Computed values

[r²SCAN] Pd-Ag-Zn compound PdAg₂Zn₂ (R3̄m, No. 166): reflectance at 589 nm = 77.79 %, n(589 nm) = 1.109, 589 nm extinction coefficient = 3.941, n(193 nm) = 1.223, 193 nm extinction coefficient = 1.467
[revTPSS] magnesium mercury telluride (Mg₄HgTe₅) (R3̄m, No. 166): reflectance at 589 nm = 37.41 %, n(589 nm) = 3.864, 589 nm extinction coefficient = 1.018, n(193 nm) = 1.297, 193 nm extinction coefficient = 2.510
[rev-vdW-DF2] hafnium tin selenide (Hf₃SnSe₈) (R3̄m, No. 166): reflectance at 589 nm = 34.69 %, n(589 nm) = 2.999, 589 nm extinction coefficient = 1.541, n(193 nm) = 1.780, 193 nm extinction coefficient = 2.204
[r²SCAN+rVV10] α-CV₂, pressurized to 10 GPa: reflectance at 589 nm = 57.02 %, n(589 nm) = 3.833, 589 nm extinction coefficient = 3.509, n(193 nm) = 2.105, 193 nm extinction coefficient = 2.644
[WC] Cu-Fe-Al compound Cu₄FeAl₅ (P4/mmm, No. 123): reflectance at 589 nm = 69.54 %, n(589 nm) = 2.898, 589 nm extinction coefficient = 4.782, n(193 nm) = 1.079, 193 nm extinction coefficient = 2.209
[PBEsol] V-Ni compound V₇Ni (I4/mmm, No. 139): reflectance at 589 nm = 65.09 %, n(589 nm) = 2.603, 589 nm extinction coefficient = 4.104, n(193 nm) = 0.712, 193 nm extinction coefficient = 2.286
[r²SCAN+rVV10] titanium selenide (TiSe₅) (Cmcm, No. 63), biaxially strained by +2.4% in the (010) plane: reflectance at 589 nm = 44.19 %, n(589 nm) = 2.546, n(193 nm) = 1.105, 193 nm extinction coefficient = 1.364
[r²SCAN] Pd-Au-Zn compound PdAu₂Zn₂ (R3̄m, No. 166): reflectance at 589 nm = 69.86 %, n(589 nm) = 1.459, 589 nm extinction coefficient = 3.650, 193 nm extinction coefficient = 1.605
[SCAN] Ba-Rh-Ru-Sn compound BaRhRuSn₂ (P4/nmm, No. 129): reflectance at 589 nm = 57.37 %, 589 nm extinction coefficient = 3.226, n(193 nm) = 1.815, 193 nm extinction coefficient = 1.621
[r²SCAN] Y-Hf-Ti-Zn compound Y₂HfTiZn₁₂ (P6̄m2, No. 187): reflectance at 589 nm = 54.94 %, n(589 nm) = 2.616, 589 nm extinction coefficient = 3.186, n(193 nm) = 1.226, 193 nm extinction coefficient = 2.432
[OFR2] barium scandium tin oxide (Ba₂Sc₂Sn₂O) (I4/mmm, No. 139): reflectance at 589 nm = 42.55 %, 589 nm extinction coefficient = 2.202, n(193 nm) = 1.130, 193 nm extinction coefficient = 1.687
[mBEEF] cadmium aluminum hafnium oxide (CdAl₂HfO₆) (P6̄m2, No. 187), in the CdGa₂HfO₆ lattice: reflectance at 589 nm = 7.255 %, n(589 nm) = 1.731, 589 nm extinction coefficient = 0.083, n(193 nm) = 1.996, 193 nm extinction coefficient = 0.685
[WC] Pt-Ag-Zn compound Pt₃AgZn₂ (P4/mmm, No. 123): reflectance at 589 nm = 57.41 %, n(589 nm) = 2.666, 589 nm extinction coefficient = 3.406, n(193 nm) = 1.686, 193 nm extinction coefficient = 1.655
[HSE06+BSE] PZO (PbZrO₃) (R3̄c, No. 167), applied [11̄00]–[0001] shear of +1.5%: reflectance at 589 nm = 20.22 %, n(589 nm) = 2.634 [measured: unstrained PbZrO3 (Pbam): refractive index 2.18 (at 589 nm, middle principal value)]
[r²SCAN-L] antimony(III) telluride (Sb₂Te₃) (R3̄c, No. 167): reflectance at 589 nm = 66.13 %, n(589 nm) = 3.834, 589 nm extinction coefficient = 4.681, n(193 nm) = 1.091, 193 nm extinction coefficient = 1.496 [measured: Sb2Te3 (trigonal, R-3m): refractive index 9]
[HSE06+BSE] trirutile zinc tantalate: reflectance at 589 nm = 16.87 %, n(589 nm) = 2.394